Relaxed structures from a DFT study of Re on Si's site at the 90° Shockley partial in Si (Fd-3m)

They can include metastable forms and reference structures, such as a clean host or a free molecule. Learned potentials proposed many of the starting structures, and made any amorphous part.

The defect in the dipole's cell (ReSi575, net moment 1 μB), relaxed in r2SCAN:
576
Lattice="18.8433 -18.9121 -0.0004 21.0148 18.9121 -0.0003 0 0 15.3992" pbc="T T T"
Si 16.441 -13.001 0.037
Si 23.081 -12.993 0.044
Si 18.659 -12.211 0.034
Si 25.254 -12.159 0.038
Si 11.928 -9.852 0.027
Si 7.476 -6.654 0.048
Si 9.707 -5.786 0.044
Si 31.767 -2.814 0.042
Si 30.713 3.352 0.047
Si 30.715 5.784 0.035
Si 32.941 6.659 0.039
Si 26.257 9.056 0.001
Si 28.496 9.858 0.03
Si 15.162 12.173 0.019
Si 21.752 12.21 0.03
Si 17.334 13.006 0.023
Si 23.968 12.998 0.042
Si 21 -16.153 0.093
Si 16.525 -15.363 0.071
Si 9.697 -3.37 0.065
Si 5.064 -2.748 0.102
Si 37.854 -0.4 0.122
Si 35.54 0.381 0.127
Si 35.318 2.749 0.064
Si 8.647 2.896 0.128
Si 4.335 3.566 0.098
Si 17.227 15.361 0.061
Si 23.867 15.357 0.081
Si 19.404 16.165 0.071
Si 2.469 0.401 0.179
Si 4.73 -0.394 0.254
Si 9.092 0.618 0.531
Si 31.045 -0.612 0.651
Si 11.364 0.627 1.424
Si 28.884 -0.677 1.609
Si 15.752 -0.397 1.696
Si 26.385 -3.633 1.835
Si 13.153 -3.474 1.824
Si 19.905 -3.544 1.837
Si 28.586 -2.97 1.824
Si 15.455 -2.743 1.823
Si 22.141 -2.738 1.833
Si 22.401 -0.386 1.789
Si 18.017 0.391 1.762
Si 24.65 0.411 1.758
Si 18.291 2.74 1.819
Si 24.963 2.755 1.849
Si 11.777 2.909 1.785
Si 20.527 3.546 1.836
Si 13.993 3.593 1.805
Si 14.054 5.932 1.843
Si 21.937 -9.857 1.92
Si 15.293 -9.84 1.925
Si 28.521 -9.797 1.869
Si 17.525 -9.057 1.916
Si 24.131 -9.055 1.912
Si 30.74 -6.79 1.868
Si 17.561 -6.693 1.877
Si 24.146 -6.717 1.877
Si 26.347 -5.96 1.859
Si 13.087 -5.855 1.878
Si 19.795 -5.903 1.873
Si 32.903 -5.945 1.934
Si 27.257 3.499 1.864
Si 20.634 5.905 1.869
Si 27.333 5.873 1.899
Si 16.26 6.701 1.864
Si 22.867 6.697 1.882
Si 9.686 6.798 1.862
Si 16.28 9.046 1.897
Si 22.9 9.061 1.915
Si 11.906 9.806 1.869
Si 25.131 9.847 1.93
Si 18.476 9.853 1.909
Si 18.436 12.209 1.942
Si 17.673 -16.148 2.001
Si 19.875 -15.358 2.007
Si 13.085 -13.015 1.969
Si 19.775 -13.002 1.965
Si 15.313 -12.21 1.959
Si 21.973 -12.209 1.961
Si 10.814 -9.026 1.954
Si 10.829 -6.62 1.957
Si 6.319 -5.886 1.977
Si 32.844 -3.597 1.975
Si 6.245 -3.514 2.013
Si 34.984 -2.747 2.002
Si 8.467 -2.648 2.026
Si 31.941 2.687 2.019
Si 5.436 2.768 2.032
Si 34.17 3.526 1.996
Si 7.566 3.66 2.039
Si 7.507 5.991 1.969
Si 29.596 6.624 1.953
Si 29.61 9.032 1.955
Si 25.107 12.218 1.961
Si 20.634 13.004 1.956
Si 20.523 15.362 1.993
Si 22.722 16.152 2.008
Si 1.369 -0.403 2.078
Si 34.574 -0.406 2.134
Si 38.952 0.401 2.051
Si 5.804 0.422 2.199
Si 8.085 -0.311 2.389
Si 32.299 0.354 2.357
Si 12.381 -0.304 3.421
Si 27.981 0.318 3.556
Si 14.679 0.404 3.599
Si 12.03 -2.646 3.741
Si 19.084 -0.401 3.703
Si 25.71 -0.402 3.664
Si 21.335 0.408 3.72
Si 15.001 2.748 3.723
Si 17.226 3.533 3.748
Si 10.773 3.757 3.735
Si 18.636 -9.845 3.847
Si 25.222 -9.831 3.842
Si 20.85 -9.053 3.841
Si 27.42 -9.057 3.799
Si 14.169 -9.048 3.847
Si 14.2 -6.667 3.808
Si 20.881 -6.695 3.804
Si 27.42 -6.739 3.786
Si 29.641 -6.064 3.785
Si 16.456 -5.903 3.798
Si 23.094 -5.894 3.799
Si 29.639 -3.762 3.759
Si 16.557 -3.54 3.755
Si 23.193 -3.537 3.768
Si 18.819 -2.753 3.759
Si 25.411 -2.752 3.754
Si 28.386 2.664 3.774
Si 21.607 2.759 3.765
Si 23.866 3.551 3.777
Si 17.328 5.889 3.782
Si 23.97 5.913 3.808
Si 10.78 6.062 3.775
Si 13 6.737 3.773
Si 19.542 6.694 3.797
Si 26.223 6.685 3.825
Si 13.003 9.056 3.793
Si 19.573 9.054 3.828
Si 15.195 9.844 3.819
Si 21.787 9.848 3.843
Si 20.999 -16.154 3.938
Si 16.548 -15.349 3.925
Si 16.451 -12.99 3.889
Si 23.078 -12.996 3.892
Si 18.667 -12.205 3.885
Si 25.252 -12.164 3.888
Si 11.929 -9.847 3.878
Si 7.476 -6.653 3.897
Si 9.707 -5.786 3.894
Si 9.698 -3.369 3.915
Si 31.762 -2.873 3.93
Si 5.064 -2.747 3.947
Si 35.348 2.764 3.932
Si 30.721 3.388 3.92
Si 4.333 3.564 3.945
Si 30.713 5.802 3.896
Si 32.946 6.665 3.892
Si 26.255 9.063 3.855
Si 28.495 9.86 3.879
Si 15.162 12.184 3.851
Si 21.754 12.209 3.874
Si 17.339 13.003 3.872
Si 23.968 12.998 3.889
Si 17.239 15.356 3.917
Si 23.868 15.358 3.925
Si 19.415 16.163 3.927
Si 37.921 -0.394 4.002
Si 2.464 0.4 4.007
Si 35.656 0.405 4.042
Si 8.646 2.896 3.977
Si 4.726 -0.393 4.09
Si 31.306 -0.602 4.357
Si 9.089 0.618 4.381
Si 11.36 0.627 5.274
Si 29.07 -0.619 5.36
Si 15.756 -0.397 5.553
Si 22.414 -0.388 5.643
Si 18.022 0.392 5.627
Si 24.67 0.406 5.612
Si 11.775 2.909 5.635
Si 28.519 -9.803 5.72
Si 30.739 -6.796 5.715
Si 17.561 -6.692 5.729
Si 24.164 -6.697 5.727
Si 13.089 -5.852 5.729
Si 19.794 -5.902 5.726
Si 26.37 -5.929 5.707
Si 26.432 -3.591 5.679
Si 13.154 -3.472 5.676
Si 19.902 -3.543 5.692
Si 28.647 -2.906 5.663
Si 15.457 -2.741 5.676
Si 22.136 -2.737 5.69
Si 18.29 2.742 5.675
Si 24.973 2.752 5.695
Si 20.526 3.546 5.694
Si 27.273 3.489 5.706
Si 13.991 3.594 5.655
Si 14.053 5.933 5.695
Si 20.633 5.906 5.722
Si 27.338 5.869 5.745
Si 16.26 6.698 5.707
Si 22.866 6.699 5.738
Si 9.684 6.794 5.713
Si 16.283 9.041 5.735
Si 11.904 9.802 5.718
Si 13.091 -13.011 5.822
Si 19.786 -12.993 5.816
Si 15.319 -12.207 5.81
Si 21.983 -12.2 5.812
Si 15.295 -9.837 5.776
Si 21.947 -9.846 5.77
Si 17.527 -9.055 5.768
Si 10.816 -9.021 5.805
Si 24.143 -9.041 5.763
Si 10.83 -6.616 5.808
Si 32.917 -5.985 5.789
Si 6.316 -5.883 5.826
Si 32.86 -3.652 5.83
Si 7.505 5.988 5.819
Si 29.595 6.639 5.808
Si 29.61 9.042 5.807
Si 22.898 9.063 5.768
Si 18.48 9.848 5.756
Si 25.129 9.85 5.783
Si 18.445 12.202 5.787
Si 25.105 12.221 5.813
Si 20.642 12.999 5.803
Si 20.539 15.355 5.84
Si 17.694 -16.139 5.855
Si 19.891 -15.349 5.858
Si 6.242 -3.511 5.862
Si 34.989 -2.76 5.851
Si 8.464 -2.647 5.875
Si 1.415 -0.401 5.932
Si 39.028 0.414 5.906
Si 31.959 2.666 5.872
Si 5.431 2.767 5.882
Si 34.181 3.529 5.851
Si 7.562 3.657 5.889
Si 22.734 16.151 5.857
Si 34.62 -0.412 6.004
Si 5.791 0.419 6.047
Si 8.077 -0.311 6.236
Si 32.341 0.325 6.2
Si 12.376 -0.304 7.27
Si 28.084 0.32 7.368
Si 14.671 0.404 7.447
Si 25.787 -0.395 7.498
Si 27.422 -9.052 7.648
Si 27.427 -6.732 7.634
Si 29.646 -6.057 7.63
Si 23.106 -5.885 7.648
Si 29.656 -3.753 7.604
Si 16.561 -3.537 7.609
Si 23.213 -3.528 7.615
Si 18.825 -2.75 7.616
Si 25.435 -2.737 7.598
Si 12.027 -2.646 7.591
Si 19.109 -0.4 7.563
Si 21.375 0.404 7.588
Si 14.998 2.748 7.573
Si 28.407 2.668 7.62
Si 21.619 2.757 7.617
Si 17.221 3.539 7.599
Si 23.88 3.542 7.63
Si 10.771 3.756 7.586
Si 17.324 5.896 7.633
Si 10.778 6.061 7.626
Si 12.996 6.74 7.626
Si 19.54 6.696 7.649
Si 13 9.061 7.647
Si 16.461 -12.983 7.74
Si 23.08 -12.993 7.744
Si 18.675 -12.199 7.736
Si 25.254 -12.161 7.739
Si 11.933 -9.841 7.729
Si 18.642 -9.839 7.697
Si 25.226 -9.827 7.692
Si 14.173 -9.044 7.698
Si 20.857 -9.047 7.691
Si 14.203 -6.663 7.659
Si 20.891 -6.689 7.654
Si 7.473 -6.648 7.747
Si 16.459 -5.9 7.65
Si 9.706 -5.784 7.744
Si 30.722 5.812 7.742
Si 23.975 5.907 7.66
Si 26.228 6.675 7.676
Si 32.955 6.673 7.744
Si 19.572 9.054 7.68
Si 26.256 9.058 7.705
Si 15.205 9.814 7.666
Si 21.786 9.85 7.695
Si 28.492 9.867 7.729
Si 15.184 12.141 7.692
Si 21.753 12.21 7.728
Si 17.351 12.989 7.718
Si 23.968 12.999 7.742
Si 21.001 -16.152 7.794
Si 16.563 -15.342 7.776
Si 9.695 -3.368 7.765
Si 31.793 -2.908 7.773
Si 5.065 -2.747 7.801
Si 37.986 -0.394 7.838
Si 35.369 2.769 7.782
Si 8.644 2.896 7.827
Si 30.735 3.399 7.762
Si 4.335 3.566 7.798
Si 17.26 15.341 7.755
Si 23.868 15.359 7.781
Si 19.432 16.157 7.77
Si 2.47 0.402 7.877
Si 35.753 0.418 7.862
Si 4.73 -0.392 7.952
Si 31.358 -0.636 8.183
Si 9.084 0.617 8.23
Si 11.357 0.626 9.123
Si 29.146 -0.601 9.221
Si 15.749 -0.396 9.397
Si 26.45 -3.578 9.527
Si 13.151 -3.472 9.525
Si 19.922 -3.537 9.543
Si 28.664 -2.881 9.503
Si 15.453 -2.741 9.524
Si 22.165 -2.731 9.544
Si 22.49 -0.387 9.507
Si 18.013 0.395 9.467
Si 24.789 0.392 9.491
Si 18.289 2.745 9.521
Si 24.996 2.747 9.549
Si 11.774 2.907 9.485
Si 20.527 3.549 9.54
Si 13.989 3.593 9.505
Si 14.052 5.931 9.544
Si 15.301 -9.83 9.627
Si 21.95 -9.843 9.621
Si 28.52 -9.797 9.571
Si 17.533 -9.049 9.618
Si 24.146 -9.035 9.613
Si 30.736 -6.776 9.572
Si 17.57 -6.687 9.58
Si 24.174 -6.69 9.577
Si 32.939 -6.035 9.623
Si 13.087 -5.852 9.579
Si 19.805 -5.896 9.577
Si 26.38 -5.918 9.556
Si 32.91 -3.72 9.635
Si 27.291 3.476 9.562
Si 20.633 5.908 9.571
Si 27.346 5.86 9.597
Si 16.259 6.699 9.564
Si 22.866 6.699 9.586
Si 9.685 6.798 9.563
Si 16.282 9.043 9.597
Si 22.899 9.062 9.617
Si 11.901 9.816 9.573
Si 18.479 9.847 9.609
Si 25.13 9.848 9.632
Si 18.444 12.2 9.644
Si 17.687 -16.144 9.714
Si 19.886 -15.351 9.713
Si 13.103 -13.001 9.672
Si 19.784 -12.994 9.669
Si 15.327 -12.2 9.66
Si 21.983 -12.198 9.664
Si 10.816 -9.019 9.654
Si 10.828 -6.615 9.657
Si 6.317 -5.884 9.678
Si 6.242 -3.512 9.715
Si 35.017 -2.778 9.686
Si 8.464 -2.648 9.726
Si 31.982 2.701 9.712
Si 5.434 2.769 9.734
Si 34.202 3.541 9.703
Si 7.564 3.66 9.74
Si 7.506 5.992 9.67
Si 29.596 6.647 9.652
Si 29.609 9.047 9.653
Si 25.105 12.219 9.663
Si 20.639 13 9.658
Si 20.534 15.357 9.698
Si 22.73 16.152 9.713
Si 1.401 -0.4 9.799
Si 34.75 -0.417 9.805
Si 39.004 0.407 9.787
Si 5.798 0.421 9.903
Si 32.531 0.383 9.877
Si 8.08 -0.311 10.09
Si 12.375 -0.304 11.12
Si 14.671 0.404 11.296
Si 12.026 -2.646 11.441
Si 19.098 -0.399 11.394
Si 25.934 -0.408 11.397
Si 28.332 0.283 11.361
Si 21.359 0.406 11.406
Si 14.999 2.748 11.422
Si 17.222 3.538 11.449
Si 10.772 3.756 11.435
Si 18.641 -9.842 11.548
Si 25.231 -9.818 11.542
Si 14.173 -9.043 11.547
Si 20.858 -9.046 11.542
Si 27.428 -9.038 11.498
Si 14.203 -6.664 11.508
Si 20.898 -6.687 11.505
Si 27.437 -6.713 11.487
Si 29.65 -6.009 11.489
Si 16.457 -5.9 11.497
Si 23.117 -5.879 11.501
Si 29.64 -3.687 11.476
Si 16.559 -3.538 11.454
Si 23.239 -3.522 11.471
Si 31.83 -2.975 11.543
Si 18.822 -2.75 11.457
Si 25.475 -2.731 11.463
Si 28.443 2.66 11.474
Si 21.619 2.758 11.46
Si 23.882 3.544 11.472
Si 17.325 5.894 11.486
Si 23.976 5.908 11.506
Si 10.778 6.06 11.475
Si 12.998 6.738 11.473
Si 19.54 6.697 11.499
Si 26.23 6.674 11.523
Si 13.001 9.058 11.493
Si 19.571 9.055 11.533
Si 15.2 9.827 11.529
Si 21.786 9.849 11.545
Si 21.003 -16.152 11.645
Si 16.541 -15.357 11.631
Si 16.451 -12.994 11.593
Si 23.083 -12.99 11.595
Si 18.667 -12.204 11.588
Si 25.256 -12.154 11.589
Si 11.934 -9.839 11.577
Si 7.474 -6.652 11.598
Si 9.706 -5.785 11.594
Si 9.695 -3.369 11.615
Si 35.342 2.742 11.649
Si 30.736 3.422 11.61
Si 4.337 3.569 11.649
Si 30.726 5.825 11.578
Si 32.954 6.678 11.59
Si 26.257 9.056 11.553
Si 28.495 9.862 11.581
Si 15.172 12.159 11.569
Si 21.753 12.209 11.58
Si 17.345 12.99 11.573
Si 23.968 12.998 11.593
Si 17.247 15.339 11.619
Si 23.867 15.358 11.632
Si 19.418 16.158 11.629
Si 5.064 -2.748 11.652
Si 37.926 -0.399 11.72
Si 2.471 0.402 11.732
Si 8.645 2.895 11.678
Si 31.843 -0.676 11.841
Si 4.73 -0.393 11.804
Si 35.66 0.378 11.794
Si 9.087 0.617 12.082
Si 11.359 0.626 12.974
Si 15.752 -0.397 13.244
Si 22.442 -0.388 13.319
Si 18.016 0.393 13.311
Si 24.716 0.394 13.277
Si 11.775 2.908 13.334
Si 28.518 -9.801 13.418
Si 30.729 -6.79 13.413
Si 17.56 -6.697 13.427
Si 24.193 -6.671 13.429
Si 13.088 -5.853 13.428
Si 19.795 -5.903 13.421
Si 26.405 -5.882 13.412
Si 13.152 -3.473 13.374
Si 19.908 -3.543 13.384
Si 26.515 -3.529 13.394
Si 28.74 -2.767 13.415
Si 15.454 -2.741 13.372
Si 22.146 -2.736 13.38
Si 29.428 -0.461 13.383
Si 18.29 2.743 13.37
Si 24.99 2.744 13.389
Si 20.527 3.547 13.386
Si 27.292 3.472 13.404
Si 13.991 3.594 13.354
Si 14.053 5.932 13.394
Si 20.634 5.907 13.42
Si 27.346 5.856 13.441
Si 16.259 6.701 13.416
Si 22.867 6.698 13.432
Si 9.684 6.795 13.411
Si 11.899 9.806 13.415
Si 13.067 -13.043 13.517
Si 19.785 -12.993 13.517
Si 15.298 -12.227 13.508
Si 21.985 -12.194 13.513
Si 15.287 -9.85 13.475
Si 21.956 -9.836 13.47
Si 17.521 -9.062 13.466
Si 10.815 -9.022 13.504
Si 24.155 -9.022 13.463
Si 10.829 -6.618 13.507
Si 32.907 -5.99 13.497
Si 6.317 -5.885 13.528
Si 32.859 -3.657 13.526
Si 34.98 -2.752 13.533
Si 31.882 2.516 13.521
Si 34.109 3.483 13.543
Si 7.506 5.989 13.519
Si 29.601 6.632 13.503
Si 16.281 9.045 13.452
Si 29.611 9.036 13.505
Si 22.899 9.062 13.466
Si 25.131 9.847 13.48
Si 18.477 9.85 13.462
Si 18.44 12.205 13.498
Si 25.106 12.218 13.513
Si 20.637 13 13.509
Si 20.529 15.355 13.548
Si 17.685 -16.145 13.56
Si 19.885 -15.35 13.561
Si 6.243 -3.513 13.565
Si 8.465 -2.648 13.577
Si 34.345 -0.45 13.62
Si 1.396 -0.403 13.649
Si 38.998 0.406 13.635
Si 5.435 2.767 13.584
Si 7.564 3.658 13.59
Si 22.726 16.15 13.563
Si 5.799 0.42 13.754
Si 8.082 -0.311 13.94
Re 31.893 0.156 13.959
Si 12.379 -0.305 14.969
Si 27.973 0.322 15.123
Si 14.674 0.404 15.144
Si 19.095 -0.402 15.241
Si 25.709 -0.401 15.222
Si 21.354 0.405 15.25
Si 27.424 -9.049 15.346
Si 27.43 -6.728 15.336
Si 29.651 -6.054 15.336
Si 16.455 -5.903 15.346
Si 23.098 -5.892 15.345
Si 29.658 -3.75 15.32
Si 16.558 -3.54 15.303
Si 23.204 -3.537 15.308
Si 18.821 -2.753 15.305
Si 25.423 -2.747 15.298
Si 12.028 -2.646 15.29
Si 15 2.747 15.271
Si 21.616 2.757 15.307
Si 17.223 3.536 15.297
Si 23.877 3.544 15.315
Si 10.774 3.757 15.285
Si 17.326 5.893 15.335
Si 10.779 6.062 15.324
Si 12.998 6.74 15.322
Si 19.541 6.696 15.348
Si 13 9.06 15.341
Si 18.634 -9.849 15.395
Si 25.227 -9.825 15.391
Si 14.167 -9.051 15.395
Si 20.849 -9.054 15.388
Si 14.2 -6.669 15.356
Si 20.884 -6.696 15.35
Si 28.376 2.66 15.353
Si 23.975 5.907 15.352
Si 26.229 6.675 15.367
Si 19.572 9.055 15.382
Si 15.195 9.837 15.379
Si 21.786 9.849 15.395
